Computed values

With DFT (PBEsol), we obtain for a Ni dopant on a Co site (Ni_{Co}) in In₅Co (I4/mcm, no. 140) (1 in 4) a substitution energy of -0.5 eV.
With HSE06 hybrid DFT, we obtain for Au substituting for Ru in RuN2 (Pnnm) (1 in 8) a substitution energy of 2.6 eV.